crystal & space group & theory & result \\
\hline
monoclinic Zr3HfSi8 & Pm & r2SCAN & density of states within about 0.4 eV of the Fermi energy 0.252 states/eV per atom; energy per atom referenced to the Cm atomic arrangement 0.018 meV/atom \\
orthorhombic CuCo2NbTi & Ama2 & GAM & density of states within about 0.4 eV of the Fermi energy 0.966 states/eV per atom \\